First-principles data

## monoclinic uranium oxide tribromide (UOBr3) (space group No. 12)
r2SCAN+rVV10 shifted to the HSE06 gap results
calculated energy difference ΔE (absorption onset minus band gap): 0.37 eV
direct absorption edge (α = 10 μm⁻¹): 3.60 eV
589 nm absorption coefficient due to k-conserving transitions: 0.00 per μm
photovoltaic efficiency limit of a 0.5 μm film from direct optical transitions: 5.0 %